Calculated properties

When gaseous La(OH) (name: hydroxolanthanum) is calculated with CCSD(T)//ωB97X-D3(BJ) (remark: not checked against measurements; not a one-electron transition, so may not be a spectrum's first strong band), the ionisation energy (vertical) is 5.54 eV.

We ran B2GP-PLYP-D3(BJ)//ωB97X-D3(BJ) on gaseous CoCp(PH3) (name: (cyclopentadienyl)(phosphine)cobalt) (remark: not checked against measurements) and found that its ionisation energy (vertical) is 6.98 eV and its adiabatic ionization energy is 6.78 eV.

When gaseous Nb(OMe) (name: methoxoniobium) is calculated with CCSD(T)//ωB97X-D3(BJ) (remark: not checked against measurements), the ionisation energy (vertical) is 6.56 eV, the adiabatic ionization energy is 6.03 eV, the EA_v is 0.79 eV, the electron affinity (adiabatic) is 0.83 eV and the anion vertical electron detachment energy (VEDE) is 0.85 eV.

We ran ωB97M-V//ωB97X-D3(BJ) on gaseous RuF2(NH2) (name: amidodifluororuthenium) (remark: not checked against measurements; a ground state's spin is unsure) and found that its ionisation energy (vertical) is 9.21 eV, its adiabatic ionization energy is 8.95 eV, its EA_v is 1.33 eV and its electron affinity (adiabatic) is 2.01 eV.

We ran r²SCAN-D4//ωB97X-D3(BJ) on gaseous GaHF2 (name: difluorohydridogallium) (remark: this method's mean absolute error is over its lab check's limit) and found that its ionisation energy (vertical) is 12.69 eV.

When gaseous Ge(OAc)2 (name: bis(acetato)germanium) is calculated with B2GP-PLYP-D3(BJ)//ωB97X-D3(BJ) (remark: not checked against measurements), the ionisation energy (vertical) is 9.36 eV, the adiabatic ionization energy is 8.64 eV, the adiabatic EA with rearrangement of the anion is 0.70 eV and the anion VDE (rearranged anion structure) is 1.84 eV.

We ran B2GP-PLYP-D3(BJ)//ωB97X-D3(BJ) on gaseous CH2=CMeCOOMe (name: methyl methacrylate) and found that its ionisation energy (vertical) is 9.98 eV and its adiabatic ionization energy is 9.43 eV.

We ran PBE0-D3(BJ)//ωB97X-D3(BJ) on gaseous GeF4(NH3) (name: amminetetrafluorogermanium) (remark: not checked against measurements) and found that its ionisation energy (vertical) is 12.88 eV, its adiabatic ionization energy (cation is a weakly bound complex of fragments) is 10.32 eV, its EA (adiabatic, anion made up of loosely associated fragments) is 1.04 eV and its vertical photodetachment energy of the anion (loosely associated fragments) is 3.97 eV.

We ran ωB97M-V//ωB97X-D3(BJ) on gaseous TeF (name: tellurium monofluoride) (remark: not checked against measurements) and found that its ionisation energy (vertical) is 9.24 eV, its adiabatic ionization energy is 9.19 eV, its EA_v is 2.00 eV and its anion vertical electron detachment energy (VEDE) is 2.17 eV.

When gaseous AuMe(PH3) (name: methyl(phosphine)gold) is calculated with r²SCAN-D4//ωB97X-D3(BJ) (remark: not checked against measurements), the ionisation energy (vertical) is 8.70 eV and the adiabatic ionization energy is 8.36 eV.

When gaseous SnH3(NMe2) (name: (dimethylamido)trihydridotin) is calculated with PBE0-D3(BJ)//ωB97X-D3(BJ) (remark: not checked against measurements), the ionisation energy (vertical) is 7.94 eV and the adiabatic ionization energy is 7.32 eV.

When gaseous SiH2=NH (name: silanimine) is calculated with PBE0-D3(BJ)//ωB97X-D3(BJ), the ionisation energy (vertical) is 9.80 eV and the adiabatic ionization energy is 9.05 eV.

We ran PBE0-D3(BJ)//ωB97X-D3(BJ) on gaseous V(OH)2 (name: dihydroxovanadium) (remark: not checked against measurements) and found that its ionisation energy (vertical) is 7.81 eV, its adiabatic ionization energy is 7.60 eV and its EA_v is 0.08 eV.

When gaseous InCl2I (name: dichloroiodoindium) is calculated with CCSD(T)//ωB97X-D3(BJ) (remark: not checked against measurements), the ionisation energy (vertical) is 10.23 eV, the adiabatic ionization energy is 9.73 eV and the electron affinity (adiabatic) is 2.40 eV.

When gaseous SnH(OMe)2 (name: hydridodimethoxotin) is calculated with ωB97M-V//ωB97X-D3(BJ) (remark: not checked against measurements), the ionisation energy (vertical) is 8.37 eV, the adiabatic ionization energy is 7.35 eV, the EA_v is 1.81 eV, the electron affinity (adiabatic) is 2.59 eV and the anion vertical electron detachment energy (VEDE) is 3.22 eV.

When gaseous MoCl6 (name: molybdenum hexachloride) is calculated with PBE0-D3(BJ)//ωB97X-D3(BJ) (remark: not checked against measurements), the ionisation energy (vertical) is 10.74 eV, the IP_ad (cation rearranges during geometry optimization) is 9.10 eV, the EA_v is 4.48 eV, the electron affinity (adiabatic) is 4.72 eV and the anion vertical electron detachment energy (VEDE) is 4.77 eV.

We ran r²SCAN-D4//ωB97X-D3(BJ) on gaseous TaCl2(NH2) (name: amidodichlorotantalum) (remark: not checked against measurements; a ground state's spin is unsure) and found that its ionisation energy (vertical) is 7.39 eV, its adiabatic ionization energy is 6.84 eV, its EA_v is 0.66 eV, its electron affinity (adiabatic) is 0.73 eV and its anion vertical electron detachment energy (VEDE) is 0.94 eV.

We ran ωB97M-V//ωB97X-D3(BJ) on gaseous MoSCl (name: chlorosulfidomolybdenum) (remark: not checked against measurements) and found that its ionisation energy (vertical) is 8.57 eV, its adiabatic ionization energy is 8.26 eV, its EA_v is 1.79 eV, its electron affinity (adiabatic) is 2.04 eV and its anion vertical electron detachment energy (VEDE) is 2.22 eV.

We ran B2GP-PLYP-D3(BJ)//ωB97X-D3(BJ) on gaseous CHFClBr (name: bromochlorofluoromethane) and found that its ionisation energy (vertical) is 11.06 eV and its adiabatic ionization energy is 10.69 eV.

We ran PBE0-D3(BJ)//ωB97X-D3(BJ) on gaseous GeH3(iBu) (name: isobutylgermane) (remark: not checked against measurements) and found that its ionisation energy (vertical) is 10.07 eV and its adiabatic ionization energy is 9.09 eV.

We ran CCSD(T)//ωB97X-D3(BJ) on gaseous Lu(OH)2 (name: dihydroxolutetium) (remark: not checked against measurements) and found that its ionisation energy (vertical) is 6.08 eV, its adiabatic ionization energy is 6.07 eV, its EA_v is 0.93 eV, its electron affinity (adiabatic) is 1.05 eV and its anion vertical electron detachment energy (VEDE) is 1.01 eV.

When gaseous Zn(SiMe3) (name: (trimethylsilyl)zinc) is calculated with PBE0-D3(BJ)//ωB97X-D3(BJ) (remark: not checked against measurements), the ionisation energy (vertical) is 6.26 eV, the adiabatic ionization energy is 5.94 eV, the EA_v is 0.49 eV, the electron affinity (adiabatic) is 0.76 eV and the anion vertical electron detachment energy (VEDE) is 0.98 eV.

When gaseous isoprene (name: 2-methyl-1,3-butadiene) is calculated with PBE0-D3(BJ)//ωB97X-D3(BJ), the ionisation energy (vertical) is 8.66 eV and the adiabatic ionization energy is 8.45 eV.

We ran ωB97M-V//ωB97X-D3(BJ) on gaseous Mo(PMe3)2 (name: bis(trimethylphosphine)molybdenum) (remark: not checked against measurements) and found that its ionisation energy (vertical) is 4.11 eV and its adiabatic ionization energy is 4.03 eV.

When gaseous SOF (name: fluorooxosulfur) is calculated with ωB97M-V//ωB97X-D3(BJ) (remark: not checked against measurements), the ionisation energy (vertical) is 10.01 eV, the adiabatic ionization energy is 9.74 eV, the EA_v is 0.99 eV and the anion vertical electron detachment energy (VEDE) is 1.63 eV.

When gaseous ReMe4 (name: tetramethylrhenium) is calculated with CCSD(T)//ωB97X-D3(BJ), the ionisation energy (vertical) is 6.31 eV.

When gaseous GeHFCl (name: chlorofluorogermyl radical) is calculated with r²SCAN-D4//ωB97X-D3(BJ) (remark: not checked against measurements), the ionisation energy (vertical) is 9.69 eV, the adiabatic ionization energy is 8.63 eV, the EA_v is 1.91 eV, the electron affinity (adiabatic) is 2.72 eV and the anion vertical electron detachment energy (VEDE) is 3.21 eV.

When gaseous SnF4 (name: tin tetrafluoride) is calculated with PBE0-D3(BJ)//ωB97X-D3(BJ) (remark: not checked against measurements), the ionisation energy (vertical) is 14.77 eV, the adiabatic ionization energy is 13.84 eV, the EA_v is 1.58 eV, the electron affinity (adiabatic) is 2.49 eV and the anion vertical electron detachment energy (VEDE) is 3.98 eV.

When gaseous PCl2(NEt2) (name: dichloro(diethylamino)phosphine) is calculated with PBE0-D3(BJ)//ωB97X-D3(BJ) (remark: not checked against measurements), the ionisation energy (vertical) is 8.90 eV, the electron affinity (adiabatic) is 0.85 eV and the anion vertical electron detachment energy (VEDE) is 3.11 eV.

When gaseous W(O)Me (name: methyloxotungsten) is calculated with r²SCAN-D4//ωB97X-D3(BJ) (remark: not checked against measurements), the ionisation energy (vertical) is 7.98 eV, the adiabatic ionization energy is 7.48 eV, the EA_v is 1.10 eV, the electron affinity (adiabatic) is 1.12 eV and the anion vertical electron detachment energy (VEDE) is 1.14 eV.

We ran CCSD(T)//ωB97X-D3(BJ) on gaseous Se(OH)(OiPr) (name: hydroxo(isopropoxo)selenium) (remark: not checked against measurements) and found that its ionisation energy (vertical) is 8.73 eV, its electron affinity (adiabatic) is 0.72 eV and its anion vertical electron detachment energy (VEDE) is 2.70 eV.

We ran PBE0-D3(BJ)//ωB97X-D3(BJ) on gaseous MoO2(OH)2 (name: dihydroxodioxomolybdenum) (remark: not checked against measurements) and found that its ionisation energy (vertical) is 11.27 eV, its adiabatic ionization energy is 10.72 eV, its EA_v is 0.31 eV, its electron affinity (adiabatic) is 1.44 eV and its anion vertical electron detachment energy (VEDE) is 2.52 eV.